Task: estimate the r²SCAN + SOC result for Ba2ZnHfS5 (Cmc21) (remark: The undoped crystal's own electrons and holes change the coefficient by 10 μV/K or more up to 10¹⁸ per cm³ at 900 K, and the second set's often at heavier doping and lower temperature too. Those values hang on the gap, and on giving electrons and holes the same relaxation time. r2SCAN usually makes a gap too narrow. HSE06 gives these bands a gap of 1.90 eV).
Answer: undoped Seebeck coefficient (600 K) -690 μV/K

Task: estimate the r²SCAN result for the Mössbauer hyperfine parameters of 189Os in tetragonal Ra2SrOsO6 (I4/m, #87).
Answer: quadrupole coupling (Os) -8.51 mm/s, field gradient Vzz (Os) -11.9 ×10²¹ V/m² and field gradient's asymmetry (Os) 0.03